r²SCAN gives the antipolar Pbca phase of ZrO$_{2}$ with 6.25% C substitution on the cation sublattice (0 GPa, Zr$_{30}$C$_{2}$O$_{64}$ quasirandom supercell, single configuration) (remark: not checked against measurements) an energy relative to the polar Pca21 phase of -1.0 meV per formula unit.
r²SCAN+rVV10 gives one yttrium atom on an unsupported, defect-free monolayer of 1H-WS$_{2}$ (remark: this method missed its lab check) a binding energy (at its deepest site, against the free atom, positive if bound) of 1.98 eV, an energy relative to the free atom (at the transition state for passing through) of 3.42 eV, an energy relative to bulk Y (at its deepest site) of 2.36 eV and an energy relative to bulk Y (at the transition state for passing through) of 7.76 eV.
r²SCAN with semicore states predicts that an O atom (bonded to 2 Ga and 1 Zn at 1.83 to 1.95 Å) in a-InGaZnO (In:Ga:Zn = 1:3:2) (non-defective cell, melt-quench realization 2) (remark: such values missed their lab check; a learned potential made the glass) has a quadrupole coupling C_Q of ¹⁷O of 5.09 MHz.
transition-state theory on rev-vdW-DF2//r²SCAN+rVV10 predicts that MoCl5 adsorbed on a full inhibitor layer of aniline (bound by aniline + OH* → C6H6N* + H2O; 2.7 per nm²) on amorphous TiO2 with 4.1 OH per nm² (1.46 nm² cell, gas at 10 Pa) (remark: not checked against measurements; its electronic state is in doubt; one patch of a glass that a learned potential made; with estimated vibrations) has a log10 of the equilibrium fractional coverage by the intact molecule, ignoring reactions (400 °C) of -6.4.